Calculated properties

We ran HSE06 ΔSCF on r2SCAN geometries on interstitial H adjacent to a Ta-on-Mo substitution in 2H-MoS2 (P63/mmc) (2H polytype, at the measured lattice, charge 0, atom: Ta with 1 H at 1.92 Å and 6 S at 2.42 to 2.47 Å, part of the defect) (remark: such values missed their lab check, which had only other elements; the frozen core may make Ta's shifts 10 to 20% too large) and found that its Ta 4f core-level shift with respect to Ta_Mo in the -1 charge state is 0.71 eV.